Compound	Symmetry	Method	Film's extinction coefficient k at 193 nm	Film's refractive index n at 193 nm	Thickness for an optical density of 3 at 193 nm [nm]
MnFeSi2	P21	r²SCAN, with independent particles	2.36	3.03	42